First-principles data

r²SCAN+rVV10 run on LaAuSe (P6_3/mmc, no. 194) finished: calculated E_g = 0.00 eV
DFT-r2SCAN run on Sc6MnNi (Aea2, no. 41) finished: formation enthalpy = -0.01 eV per atom
DFT-r2SCAN run on Cr3Ru2Al8 (I-43m, no. 217) finished: theoretical density = 5.03 g/cm³, cohesive energy per atom = 4.35 eV per atom, total DOS at the Fermi energy = 0.366 per eV per atom
r²SCAN+U run on Mg2VO3 (Cm, no. 8) finished: maximum local moment m_max = 2.21 μ_B, μ_0M = 0.00 T, energy by which FM order is favored over the best competing order = -176 meV per magnetic atom